DFT results

CdHgZn₂Te₄ (P3m1, #156) was studied in PBEsol, where its bulk modulus B equals 45 GPa.
Al4PN3 (Pm-3m) was studied in HISS, where its bulk modulus B equals 216 GPa.
Hf₂AlC (R3̄m, #166) was studied in HSE06, where its bulk modulus B equals 139 GPa.
CdZnSi₂As₄ (I4̄, #82) was studied in PET-MAD-S 1.6 (machine-learned potential), where its bulk modulus B equals 66 GPa.
AgCu₂SbTe₄ (I4̄2m, #121) was studied in SevenNet-l3i5 (machine-learned potential), where its bulk modulus B equals 43 GPa.
Within vdW-DF-cx, CuHf₂Bi₃ (P4̄m2, #115) is found to have a bulk modulus B of 91 GPa.
Ta2AsPO10 (P-4m2) was studied in SevenNet-0 (machine-learned potential), where its bulk modulus B equals 126 GPa.
BaCuSn₃ (I4mm, #107) was studied in MACE-MPA-0 (machine-learned potential), where its bulk modulus B equals 47 GPa.